interstitial oxygen near the interfaces of SiO₂ with the two polar faces of Al₀.₂₅Ga₀.₇₅N, 2.4 Å into the Al0.25Ga0.75N from interface 2, the N face, (000-1), of Al0.25Ga0.75N against SiO2, bonded to 2 Al + 2 Ga at charge +2, bonded to 2 Al + 1 Ga at charge -2
functional: HSE06
remark: one site in one model; includes a wider rearrangement of the stack; not converged with the cell's size; an unsure charge correction; this method missed its lab check
effective correlation energy U (charge -1): -1.05 eV

C_i defect near the interface of nitrided SiO₂ on the (112̄0) face of 4H-SiC, bonded to 1 C + 2 Si at q = +2 and to 4 Si at q = -2, 4H-SiC, 0.9 Å from interface 2
functional: HSE06
remark: one site in one model; the defect moves or rebonds away from this site; not converged with the cell's size; this method missed its lab check
effective correlation energy U (charge 0): 1.38 eV
effective correlation energy U (charge -1): -0.56 eV